Simulation summary

## Zr2Mo3Ir [R-3m], +4.5% shear strain between [11-20] and [1-100]
hybrid DFT (HSE06) results
lowest Γ-point phonon frequency excluding acoustic modes (imaginary reported as negative): 112.4 cm⁻¹